DFT results

formula	space group	functional	remark	ZnS–CdS mixing energy (P63mc endmembers as reference) [meV per atom]
ordered Zn<sub>0.375</sub>Cd<sub>0.625</sub>S	Cm, #8	r2SCAN	doubtful: it includes the strain energy of another functional's geometry	17.29